Q: What does r²SCAN give for Cr5C2 in C2/c?
A: The states at the Fermi level is 0.64 per eV per atom.

Q: What does r²SCAN give for Ti2Fe2Ir2ZnAl in P-4m2?
A: The states at the Fermi level per eV per atom of its element (Ti 3d) is 0.20, the states at the Fermi level per eV per atom of its element (Fe 3d) is 0.44, the states at the Fermi level per eV per atom of its element (Ir 5d) is 0.16, the states at the Fermi level per eV per atom of its element (Zn 3d) is 0.010 and the states at the Fermi level per eV per atom of its element (Al 3p) is 0.10.